First-principles data

- bare Rh(111), I atom (bonded to 3 Rh of the surface; one of 2 alike) of reacted SiH2I2 (split into SiH (on Rh), H (on Rh) and 2 × I (on Rh)), coverage 1.01 per nm²: r²SCAN+rVV10 (remark: other products may be lower) shortest bond length I-Rh (to the surface) 2.64 Å, longest bond length I-Rh (to the surface) 2.68 Å, height above the adsorbate-free surface's top heavy atom 2.2 Å